Computed values

| Crystal | Space group | System | Method | Remark | Result |
|---|---|---|---|---|---|
| SiO₂ (amorphous, surface OH: 4.1 nm⁻²) | - | band of the O-H stretch of hydrogen-bonded OH bonded to Si (the lower in wavenumber of 2 such; one mode per cell) at the reacting site before the step O-H* + Hf(NEtMe)4 → O-Hf(NEtMe)3* + HNEtMe, 1.5 nm² cell | rev-vdW-DF2 | such values missed their lab check in r2SCAN+rVV10; one small patch, and a learned potential made the glass | vibrational frequency in the harmonic approximation 3288 1/cm |
| zincblende InP | F-43m, #216 | hydrogen interstitial next to carbon substituting for phosphorus, charge 0, C3v symmetry, local vibrational mode: the 3rd highest of 4, 2-fold degenerate | RPBE at r²SCAN's lattice | - | ω_harm (64-site cell, 1 k-point) 517 1/cm |
| gaseous WSF2⁻ | - | doublet, anion of: difluorosulfidotungsten | ωB97X-D3(BJ) | - | vibrational wavenumber in the harmonic approximation (mode 1 out of 6, lowest first) 120 1/cm; vibrational wavenumber in the harmonic approximation (mode 2 out of 6, lowest first) 135 1/cm; vibrational wavenumber in the harmonic approximation (mode 3 out of 6, lowest first) 160 1/cm; vibrational wavenumber in the harmonic approximation (mode 4 out of 6, lowest first) 540 1/cm; vibrational wavenumber in the harmonic approximation (mode 5 out of 6, lowest first) 575 1/cm; vibrational wavenumber in the harmonic approximation (mode 6 out of 6, lowest first) 614 1/cm |
| (2×1)-reconstructed Ge(100) surface with each dimer atom capped by a single H | - | band of the rock of CH3 bonded to Si (the highest in wavenumber of 3 such; 3 modes per cell) at the reacting site after the step Ge-H* + SiMe3(NMe2) → Ge-SiMe3* + HNMe2, 1.3 nm² cell | r²SCAN+rVV10 | the product may have lower forms | intensity-weighted mean harmonic frequency 847 1/cm; harmonic wavenumber with deuterium substituted for hydrogen 705 1/cm |
| bare Mo(110) | - | band of the scissor of NH2 bonded to two Mo (one mode per cell) at the reacting site after the step NH3 → NH2* + H* (NH3 dissociates at a bond to H), 1.1 nm² cell | DFT (PBEsol) | such values missed their lab check in r2SCAN+rVV10; the product may have lower forms | vibrational frequency in the harmonic approximation 1465 1/cm |
| (0001) face of beta-Si₃N₄ carrying 6.0 NH₂ sites and 6.0 NH sites per nm² | - | band of the antisymmetric Si-N stretch of NH bonded to two Si (one mode per cell) at the reacting site before the step N-H* + Hf(OMe)4 → N-Hf(OMe)3* + MeOH, 1.5 nm² cell | rev-vdW-DF2 | such values missed their lab check in r2SCAN+rVV10; less sure, as it couples to atoms that were held | vibrational frequency in the harmonic approximation 927 1/cm |
| corundum (Al₂O₃) | - | oxygen interstitial next to carbon substituting for aluminum, charge +1, C1 symmetry, local vibrational mode: the 2nd highest of 4, shared by the defect's C and O | PBEsol at r²SCAN's lattice | its lab check passed, but had no case like this | vibrational frequency in the harmonic approximation 1053 1/cm |
| InGaZnO4 | P2/m | Al on Ga's site next to interstitial H, Ga and Zn ordered in rows, charge +1, C1 but nearly Cs symmetry, local vibrational mode: the 2nd highest of 4, a bend or wag of H across its bond to O | HSE06 at r²SCAN's lattice | - | vibrational frequency in the harmonic approximation 863 1/cm |